With r2SCAN on r2SCAN+rVV10 geometries, we obtain for intact adsorbed HCOOH on amorphous HfO₂ with 6.7 F atoms/nm² (adsorbate coverage of 0.84 per nm²) (remark: one small patch, and a learned potential made the glass; the surface is metastable, as it has a lower form; at best metastable, as a reacted form is lower; a bond of the surface opens) a ΔE_vac relative to the adsorbate-free surface of -0.01 eV.
Calculations on intact adsorbed HBr on bare monoclinic ZrO2(-111) (coverage 0.75 per nm²) with r2SCAN on r2SCAN+rVV10 geometries (remark: at best metastable, as a reacted form is lower) yield a ΔE_vac relative to the adsorbate-free surface of -0.29 eV.